Computed values

N(CH3)2-precovered (3.6 nm⁻²), Si-terminated CoSi2(111) with adsorbed CoCl2, 1.12 nm² cell
functional: rev-vdW-DF2
smallest bond length between Co of the adsorbate and Si of the surface: 2.28 Å
shortest bond from adsorbate Co to surface Co: 2.62 Å
smallest bond length between Cl of the adsorbate and Si of the surface: 2.33 Å
longest Co-Cl bond length in the adsorbate: 2.31 Å